When lithium magnesium manganese oxide (LiMgMn2O4) (C2/c, No. 15) is calculated with PBE+U, the crystallographic density D_x is 4.19 g cm⁻³.
We ran r2SCAN meta-GGA on RbZnSb2 (I4/mmm) and found that its volume is 32.5 Å3/atom.
We ran HSE06 hybrid DFT on magnesium titanium oxide (Mg2TiO4) (P4_122, No. 91) and found that its calculated band gap E_g is 5.31 eV.
When chromium ruthenium fluoride (CrRuF7) (P2_1, No. 4) is calculated with r2SCAN+U, the formation energy per atom is -2.38 eV atom⁻¹.
When lithium bismuth fluoride (LiBiF6) (P4_2/m, No. 84) is calculated with r2SCAN meta-GGA, the magnetic moment per atom is 0.00 μ_B/atom.
When sodium silver tin selenide (NaAgSnSe2) (P-3m1, No. 164) is calculated with HSEsol, the volume is 25.5 Å3/atom.
When B3 Lu1 O6 (R3, No. 146) is calculated with r2SCAN meta-GGA, the modulus of elasticity in shear is 85 GPa and the modulus of elasticity in tension is 221 GPa.
When SrIr2SnSi (P4/nmm) is calculated with r2SCAN meta-GGA, the crystallographic density D_x is 10.55 g cm⁻³, the E_coh is 5.52 eV atom⁻¹ and the density of states at the Fermi level is 0.44 per eV per atom.
When La4N2Te3 (Pnnm) is calculated with HSE06 hybrid DFT, the calculated smallest direct band-gap energy E_g,dir is 1.26 eV and the crystallographic density D_x is 5.94 g cm⁻³.
When barium lead tungsten oxide (BaPb4WO8) (P-4n2, No. 118) is calculated with r2SCAN meta-GGA, the crystallographic density D_x is 7.58 g cm⁻³, the decomposition energy ΔE_d (compound minus competing phases) is 47 meV/atom and the E_coh is 5.04 eV atom⁻¹.
We ran r2SCAN+rVV10 on Ge1 Te3 Tl1 (R-3, No. 148) and found that its calculated band gap E_g is 0.00 eV.
We ran DFT-LDA on intermetallic YNi4Cd (F-43m, No. 216) (compare: elements) and found that its calculated LDA band gap is 0.00 eV.
When intermetallic ZrPtBe2 (Fm-3m, No. 225) is calculated with r2SCAN meta-GGA, the bulk elastic modulus is 172 GPa.
We ran r2SCAN+D4 on (C2H6SBr)2(TeBr6) (P21/c) and found that its formation energy per atom is -0.23 eV atom⁻¹.
We ran r2SCAN meta-GGA on F6 K1 Na1 Se1 (R3, No. 146) and found that its formation energy per atom is -2.33 eV atom⁻¹.
When Ag1 Cr1 S4 Sb1 (Imma, No. 74) is calculated with r2SCAN meta-GGA, the formation energy per atom is -0.54 eV atom⁻¹.
When C1 Hf2 O1 (R-3m, No. 166) is calculated with r2SCAN meta-GGA, the volume is 12.2 Å3/atom.
We ran DFT (PBEsol) on rubidium zinc gallium arsenide (Rb2Zn3Ga3As6) (R32, No. 155) and found that its crystallographic density D_x is 4.98 g cm⁻³ and its density of states at the Fermi level is 0.26 per eV per atom.
We ran r2SCAN meta-GGA on europium zinc arsenide (EuZn2As2) (P-3m1, No. 164) and found that its volume is 21.6 Å3/atom.
When Na2PtO2 (Immm) is calculated with r2SCAN meta-GGA, the magnetic moment per atom is 0.00 μ_B/atom.
When rubidium sodium yttrium oxide (Rb3Na2Y5O10) (C2/m, No. 12) is calculated with r2SCAN meta-GGA, the crystallographic density D_x is 4.67 g cm⁻³, the decomposition energy ΔE_d (compound minus competing phases) is 50 meV/atom and the E_coh is 5.61 eV atom⁻¹.
When Co4SiP3 (Pm) is calculated with r2SCAN meta-GGA, the volume is 11.3 Å3/atom.
When potassium silver fluoride (KAg6F3) (R-3m, No. 166) is calculated with the learned potential PET-MAD, at its own relaxed structure and not DFT's, the V_0 (MLIP-relaxed structure) is 17.99 Å3/atom, the MLFF-predicted E_form after MLFF relaxation is -1.061 eV atom⁻¹ and the formation energy with respect to competing phases, with relaxations and energies from the same ML interatomic potential is 40 meV/atom.
We ran DFT (PBE) on intermetallic AcRh2Zn2 (I4/mmm, No. 139) and found that its crystallographic density D_x is 9.49 g cm⁻³, its decomposition energy ΔE_d (compound minus competing phases) is -19 meV/atom, its E_coh is 3.99 eV atom⁻¹ and its density of states at the Fermi level is 0.38 per eV per atom.
We ran HSE06 hybrid DFT on rhombohedral CsGeCl3 (R3m) and found that its calculated band gap E_g is 2.43 eV.
We ran r2SCAN+U on cobalt oxide (Co5O6) (C2/m, No. 12) and found that its crystallographic density D_x is 5.84 g cm⁻³ and its decomposition energy ΔE_d (compound minus competing phases) is 156 meV/atom.
When As2 La7 Se6 (Fm-3m, No. 225) is calculated with r2SCAN meta-GGA, the crystallographic density D_x is 5.76 g cm⁻³, the decomposition energy ΔE_d (compound minus competing phases) is 12 meV/atom, the E_coh is 5.42 eV atom⁻¹ and the density of states at the Fermi level is 0.36 per eV per atom.
When I4 Li2 Te1 (Cmcm, No. 63) is calculated with r2SCAN+D4, the volume is 37.8 Å3/atom.
We ran r2SCAN meta-GGA on strontium beryllium germanide (SrBeGe) (P6_3/mmc, No. 194) and found that its crystallographic density D_x is 4.25 g cm⁻³, its decomposition energy ΔE_d (compound minus competing phases) is 30 meV/atom, its E_coh is 3.61 eV atom⁻¹ and its density of states at the Fermi level is 0.20 per eV per atom.
We ran r2SCAN meta-GGA on Cd2Mn3CrO8 (R-3) (remark: the magnetic order is undecided) and found that its magnetic moment per atom is 0.50 μ_B/atom.
When barium vanadium tungsten oxide (Ba2VWO6) (Fm-3m, No. 225) is calculated with r2SCAN+rVV10, the crystallographic density D_x is 7.72 g cm⁻³ and the E_coh is 6.47 eV atom⁻¹.
We ran r2SCAN+U on iron scandium fluoride (FeScF6) (R-3, No. 148) and found that its volume is 14.0 Å3/atom.